formula & symmetry & theory & result \\
\hline
Sr2AuSn6 & Amm2 & r2SCAN meta-GGA & average Sr Bader charge 1.38 e; average Au Bader charge -1.14 e; average Sn Bader charge -0.27 e \\
Ti2Ta2Nb3 & C2/m & r2SCAN meta-GGA & average Ti Bader charge 0.89 e; average Ta Bader charge -0.41 e; average Nb Bader charge -0.32 e \\